r2SCAN+rVV10 run on monoclinic C7H5N4Tl [C2/c] finished: B0 = 17 GPa
r2SCAN+rVV10 run on HgCd3S4 [P-43m] finished: B0 = 63 GPa
DFT-r2SCAN run on orthorhombic La2Co2In [Cmmm] finished: B0 = 58 GPa
DFT-r2SCAN run on cubic BaAgGa [P2_13] finished: B0 = 42 GPa
r2SCAN+U+rVV10 run on triclinic C12H20CoN2O12 [P-1] finished: B0 = 24 GPa
DFT-r2SCAN run on orthorhombic MgNiZn [Imma] finished: B0 = 107 GPa
DFT-r2SCAN run on hexagonal ErCuIn [P-62m] finished: B0 = 87 GPa
DFT-r2SCAN run on Ba2HfTiO6 [P4mm] finished: B0 = 154 GPa
DFT-r2SCAN run on cubic perovskite RbMgF3 [Pm-3m] finished: B0 = 77 GPa
DFT-r2SCAN run on TbPtAl [Pnma] finished: B0 = 122 GPa
r2SCAN+U run on triclinic V4O3F9 [P1] finished: B0 = 30 GPa
DFT-r2SCAN run on tetragonal La3ZrZn4 [P4/mmm] finished: B0 = 57 GPa